DFT results

4H-SiC (P63mc), N on C's site next to a vacancy of Si, 4H polytype, charge 0, spin 3/2, on the hexagonal site of C and the quasi-cubic site of Si, about Cs symmetry, nucleus: Si with 4 C at 1.84 to 1.89 Å, 1.84 Å from the atom with the most spin, mean of 2 alike; HSE06 (remark: a state with opposed spins is lower; not HSE06's ground state); Voronoi atomic spin population ρ: 0.009 electrons; integrated s spin density inside the atomic PAW sphere: -0.004 electrons; N_p↑ − N_p↓ in the atom's PAW sphere: -0.009 electrons; d-orbital spin population in the atom's PAW sphere: 0.012 electrons
β-Si3N4 (P63/m), Y on Si's site, charge -2, spin 1/2, about Cs symmetry, nucleus: Si with 4 N at 1.71 to 1.74 Å, 4.63 Å from the atom with the most spin; DD-PBE0 on HSE06 geometries (remark: this charge is never the stable one); Voronoi atomic spin population ρ: 0.027 electrons
hafnon (HfSiO4), complex of a vacant O site and interstitial H, charge -2, spin 1/2, about C1 symmetry, nucleus: Hf with 1 H at 2.02 Å and 7 O at 2.09 to 2.33 Å, 3.13 Å from the atom with the most spin; HSE06; Voronoi atomic spin population ρ: 0.176 electrons; integrated s spin density inside the atomic PAW sphere: 0.003 electrons; N_p↑ − N_p↓ in the atom's PAW sphere: 0.004 electrons; d-orbital spin population in the atom's PAW sphere: 0.147 electrons
zinc-blende SiGe, complex of a C substitutional on Si and a vacant Si site, an ordered alloy, charge -1, spin 1/2, about Cs symmetry, nucleus: Si with 4 Ge at 2.39 to 2.45 Å, 2.42 Å from the atom with the most spin, mean of 2 alike; r2SCAN on HSE06 geometries (remark: the ground state is unsure; may be spin-contaminated); Voronoi atomic spin population ρ: 0.037 electrons
quartz (SiO2) (P3221), complex of an As substitutional on Si and a vacant Si site, charge 0, spin 1/2, about C1 symmetry, nucleus: Si with 4 O at 1.61 to 1.62 Å, 3.12 Å from the atom with the most spin; HSE06; Voronoi atomic spin population ρ: 0.000 electrons
diamond cubic Si (Fd-3m), Mg on Si's site, charge +1, spin 3/2, about Td symmetry, nucleus: Si with 4 Si at 2.35 to 2.36 Å, 5.93 Å from the atom with the most spin, mean of 12 alike; DD-PBE0 on HSE06 geometries; Voronoi atomic spin population ρ: 0.035 electrons
ZnO, complex of a N substitutional on O and the Zn self-interstitial, charge +2, spin 1/2, about C1 symmetry, nucleus: Zn with 3 O at 1.85 to 2.20 Å, 1 N at 1.97 Å and 2 Zn at 2.48 to 2.67 Å, 1.97 Å from the atom with the most spin; HSE06; Voronoi atomic spin population ρ: 0.007 electrons; integrated s spin density inside the atomic PAW sphere: -0.005 electrons; N_p↑ − N_p↓ in the atom's PAW sphere: -0.006 electrons; d-orbital spin population in the atom's PAW sphere: 0.017 electrons
monoclinic ZrO2 (P21/c), vacancy of O, charge +1, spin 1/2, on the O site with 3 Zr at a mean 2.09 Å, about C1 symmetry, nucleus: Zr with 6 O at 2.04 to 2.26 Å, with the most spin; DD-PBE0 on HSE06 geometries; Voronoi atomic spin population ρ: 0.267 electrons
monoclinic Ga2O3, complex of a N substitutional on O and interstitial H, charge +1, spin 1/2, on the O site with 3 Ga at a mean 1.87 Å, about C1 symmetry, nucleus: Ga with 5 O at 1.95 to 2.11 Å and 1 N at 1.96 Å, 1.96 Å from the atom with the most spin; HSE06 (remark: this charge is never the stable one); Voronoi atomic spin population ρ: -0.004 electrons; integrated s spin density inside the atomic PAW sphere: -0.006 electrons; N_p↑ − N_p↓ in the atom's PAW sphere: -0.008 electrons; d-orbital spin population in the atom's PAW sphere: 0.003 electrons
bixbyite In2O3, complex of a Sn substitutional on In and a vacant In site, charge -1, spin 1/2, on the In site with 6 O at a mean 2.18 Å and the In site with 6 O at a mean 2.19 Å, about C1 symmetry, nucleus: In with 6 O at 2.12 to 2.23 Å, 4.7 Å from the atom with the most spin; HSE06 (remark: this charge is never the stable one); Voronoi atomic spin population ρ: 0.000 electrons; integrated s spin density inside the atomic PAW sphere: -0.001 electrons; d-orbital spin population in the atom's PAW sphere: 0.001 electrons
monoclinic HfO2 (P21/c), complex of interstitial H and interstitial N, charge -1, spin 1/2, about C1 symmetry, nucleus: Hf with 7 O at 2.05 to 2.36 Å and 1 N at 2.32 Å, 2.32 Å from the atom with the most spin; PBEsol on HSE06 geometries (remark: this charge is never the stable one); Voronoi atomic spin population ρ: 0.032 electrons
sinoite (Si2N2O), complex of a B substitutional on Si and a vacant N site, charge -1, spin 1/2, about C1 symmetry, nucleus: Si with 1 O at 1.64 Å and 3 N at 1.71 to 1.75 Å, 4.84 Å from the atom with the most spin; DD-PBE0 on HSE06 geometries (remark: this charge is never the stable one); Voronoi atomic spin population ρ: 0.011 electrons
alpha-Al2O3 (R-3c), Cu substitutional on Al, charge +1, spin 1/2, about C1 symmetry, nucleus: Cu with 6 O at 1.86 to 1.99 Å, part of the defect and with the most spin; DD-PBE0 on HSE06 geometries; Voronoi atomic spin population ρ: 0.561 electrons